DFT results

Calculations on SnS2 in P-3m1 (1T polytype, in shear on (0001) along [-1100], other stresses relaxed) with r2SCAN+rVV10 (remark: not checked against measurements; the indices depend on the axes' setting, which may be turned 180° about c from the usual one) yield an engineering shear strain at the peak stress of 12.2 %. With r2SCAN, we obtain for cobalt monoaluminide in Pm-3m (in shear on (123) along [11-1], other stresses relaxed) (remark: not checked against measurements; run without spin, though a magnetic state lies lower at the highest stress) an engineering shear strain at the peak stress of 24.5 %. Calculations on moly disilicide in P6222 (C40 structure, in shear on (0001) along [-12-10], other stresses relaxed) with r2SCAN (remark: not checked against measurements; treated as a metal, though r2SCAN gives it a small gap) yield an engineering shear strain at the peak stress of 21 %. With PBEsol, we obtain for PtSi in Pnma (MnP-type structure, axes b < a < c, in shear on (010) along [100], other stresses relaxed) (remark: not checked against measurements; in r2SCAN the structure is unstable, or nearly so, even before it's strained; another distortion may set in much earlier; earlier instabilities weren't tested) an engineering shear strain at the peak stress of 29.8 %.